At the DFT (PBE) level, a sheet of PbSe shows a conduction band minimum below the vacuum level of 3.24 eV. At the LAK level, HfSnO4 (space group P21/m) (P21/m order with 60% unlike pairs) (remark: doubtful: it includes the strain energy of another functional's geometry) shows a total energy with respect to the P21/m configuration with 40% unlike-atom pairs of 2.188 meV per atom.